DFT results

monoclinic WMoGe₂Si₂ (Cm); DFT (PBE) (remark: without LO-TO splitting); highest zone-center phonon frequency 359 cm-1
cubic Li₂AuGa (F-43m), (110) facet, 8.7 Å film; DFT-LDA (remark: doubtful: it includes the strain energy of another functional's geometry); surface energy 0.98 J/m2
rhombohedral WSeTe (R3m), sheet, 1 layer; r2SCAN+D3(BJ) (remark: doubtful); ionization energy 4.73 eV
tetragonal Fe₂PtPd (P4/mmm), (110) facet, 7.7 Å film; DFT (PBE); net magnetic moment 1.72 μB/atom
hexagonal MoC (P6₃/mmc), (10-10) facet, 5.0 Å film; DFT (PBE); work function 4.50 eV; vs experimental value: MoC (phase not stated): work function = 3.8 eV
monoclinic RuNiSi₂ (P2₁), neutral Ru vacancy defect (VRu), 32-atom cell, from the pure elements; DFT (PBEsol) (remark: doubtful: it includes the strain energy of another functional's geometry); formation energy 2.21 eV
SrCu2O3 (Pmmn), La substituting for Sr, 1 in 8; r2SCAN meta-GGA; density of states within about 0.4 eV of the Fermi level 0.307 states/eV per atom
orthorhombic Nb₂WTaMo (Amm2); PET-OMat-S (machine-learned potential); volume 17.3 Å³/atom
fcc Sn, (111) facet, 8.2 Å film; PET-OMAD-S (machine-learned potential); surface energy 0.37 J/m2; vs experimental value: Sn (I41/amd): mean surface energy = 0.685 J/m² (solid-vapour, at the melting point)
fluorite-type SrF₂; DFT (PBE); formation energy -3.93 eV/atom; vs experimental value: formation enthalpy = -1214 kJ/mol (298 K)
orthorhombic HfTiN (Cmmm), neutral N vacancy defect (VN) (next to 2 Hf and 4 Ti), 24-atom cell; r2SCAN meta-GGA; density of states within about 0.4 eV of the Fermi level 0.510 states/eV per atom
Ga2Al3Sb5 (Cm); PBE+D3(BJ) (remark: doubtful: it includes the strain energy of another functional's geometry); formation energy -0.09 eV/atom
orthorhombic MgGeN2 (Pna21), (100) surface, 8.2 Å film; PET-OMat-S (machine-learned potential); surface energy 1.58 J/m2
TiSTe, neutral Ti vacancy defect (VTi) in a sheet, under +3% of biaxial strain in its plane, 36-atom cell; r2SCAN+D3(BJ)-ATM (remark: doubtful); ionization energy 5.66 eV
CoNiAl2 (P4/mmm), (110) surface, 6.1 Å film; DFT (PBE); work function 4.78 eV
monoclinic In₂Ga₂MgCdO₈ (Cm); SCAN (remark: doubtful: it includes the strain energy of another functional's geometry); formation energy -2.01 eV/atom
NbVO5 (Cm), Hf substituting for Nb, 1 in 4; r2SCAN+rVV10; net spin moment of the cell 1 μB; largest spin moment on one atom 0.723 μB
tetragonal InBi (P4/nmm), (100) facet, 14.9 Å film; DFT-LDA (remark: doubtful: it includes the strain energy of another functional's geometry); surface energy 0.56 J/m2
Ga2NAs (R3m), (11-20) surface, 3.6 Å film; PBE+D3(BJ) (remark: doubtful: it includes the strain energy of another functional's geometry); surface energy 0.51 J/m2
rhombohedral Hf₂Zr₂CN₂ (R3m), neutral Hf vacancy defect (VHf) (6-fold site), 28-atom cell; DFT (PBEsol); mean outward shift of the defect site's first shell of neighbours 0.098 Å; largest shift of a host atom 0.108 Å
rhombohedral Al₈AsP₃Sb₄ (R3m); PBE+D3(BJ) (remark: doubtful: it includes the strain energy of another functional's geometry); formation energy -0.24 eV/atom
triclinic Ge₅Si₇ (P1), neutral Ge vacancy defect (VGe) (site 5 of 5), 24-atom cell, Ge-rich; AM05 (remark: doubtful: it includes the strain energy of another functional's geometry); formation energy 3.06 eV
tetragonal Sr₂ZrTiO₆ (I4/m); DFT (PBE); lattice constant a 5.688 Å; lattice constant c 8.162 Å; density 5.161 g/cm³; mean distance to the nearest neighbour 2.125 Å; mean distance from Sr to its 12 nearest neighbours 2.866 Å
tetragonal Ti₂CN (P4/mmm); LAK; density of states within about 0.4 eV of the Fermi level 0.282 states/eV per atom
InCl (Cmcm); r2SCAN meta-GGA; lattice constant a 4.291 Å; lattice constant c 4.445 Å; density 4.241 g/cm³; mean distance to the nearest neighbour 2.820 Å; shortest distance between two atoms 2.820 Å; vs experimental value: density = 4.18 g/cm³ (red form)
trigonal Ce₂O₃ (P-3m1), (0001) facet, 11.9 Å film; revPBE; net magnetic moment 0.40 μB/atom
monoclinic RuCoPd₂Si₈ (P2/m), neutral Co antisite on the Pd site (CoPd) (site 1 of 2), 24-atom cell; DFT-LDA; mean outward shift of the defect site's first shell of neighbours -0.125 Å; largest shift of a host atom 0.147 Å
rhombohedral KPd₂O₃ (R-3m), N dopant on an O site (NO), 1 in 12; DFT (PBE) (remark: doubtful); theoretical widest gap near the Fermi level 0.206 eV
orthorhombic NaLiCdSiO₄ (Pmm2); DFT (PBEsol); volume 10.9 Å³/atom
MoP (P-6m2), Se substituting for P, under +2% of biaxial strain in the (0001) plane, 1 in 18; DFT (PBE); substitution energy 1.40 eV
hexagonal Na₂LiSbO₄ (P-6m2), neutral Na antisite on the Li site (NaLi), under -1% of biaxial strain in the (0001) plane (on the ordered crystal's own axes), 32-atom cell, from the pure elements; revTPSS (remark: doubtful: it includes the strain energy of another functional's geometry); formation energy 0.87 eV
corundum-type In₂O₃; RPBE (remark: doubtful: it includes the strain energy of another functional's geometry); formation energy -1.39 eV/atom; vs experimental value: formation enthalpy = -925.92 kJ/mol (α, 298 K)